Computed values

Sr7Re4O19 (C2/m); HSE06 hybrid DFT; calculated lowest direct bandgap 1.18 eV
MgCsSbS₃ (P2₁/m); HSE06 hybrid DFT; calculated lowest direct bandgap 2.56 eV; calculated band gap with SOC 2.26 eV; calculated lowest direct bandgap including spin-orbit interaction 2.50 eV